Computed values

When Sc2SeO (R-3m) is calculated with PBEsol, the frequency of the lowest Γ-point optical mode (negative values denote imaginary frequencies) is 188.3 1/cm. When triclinic Ga2N5PSi2Sr2 (No. 1) is calculated with r²SCAN+SOC, the heat of formation is -0.9 eV atom⁻¹. When LaZnAl (C2/m) is calculated with PBEsol, the ρ(300 K) is 65 μΩ-cm. When orthorhombic cadmium lead sulfide CdPb2S3 (No. 71) is calculated with r2SCAN, the lattice parameter along the a axis is 4.055 Å, the b-axis lattice constant is 5.894 Å, the length of lattice vector c is 12.32 Å, the mass per unit volume is 7.029 g/cm^3, the nearest-neighbor distance averaged over all atoms is 2.803 Å and the min. S–1NN distance is 2.726 Å. We ran r2SCAN on double perovskite Ba2LuO6Sb and found that its heat of formation is -3.0 eV atom⁻¹. When SrPt6B2 (P6/mmm) is calculated with PBEsol, the c33 is 407.5 GPa, the c44 is 17.37 GPa and the isotropic Poisson ratio (VRH) is 0.382. When V2Sn3S7Se3 (P3m1) is calculated with HSE06+D3(BJ), the volume is 21 Å^3/atom. We ran rVV10 on orthorhombic ReSSe3W (No. 31) (remark: without LO-TO splitting) and found that its highest phonon wavenumber at q = 0 (without LO–TO splitting) is 367 1/cm. When Mg2SeTe (R-3m) is calculated with optB88-vdW, the c13 is 30.13 GPa, the c33 is 105.5 GPa, the c44 is 39.91 GPa, the isotropic Poisson ratio (VRH) is 0.216, the longitudinal acoustic velocity (polycrystalline average) is 4.917 km s⁻¹ and the vt (polycrystal) is 2.959 km s⁻¹. When monoclinic Nb6Cr intermetallic (No. 12) (+1% uniaxial strain along [100]) is calculated with SevenNet-l3i5 (machine-learned potential), the frequency of the lowest Γ-point optical mode (negative values denote imaginary frequencies) is 85.03 1/cm. We ran PBEsol on tetragonal magnesium mercury selenide Mg3Hg2Se5 (No. 119) and found that its me* is 0.09 m_e. When VNi (P4/mmm) is calculated with HSE06 (remark: without LO-TO splitting), the highest phonon wavenumber at q = 0 (without LO–TO splitting) is 292 1/cm.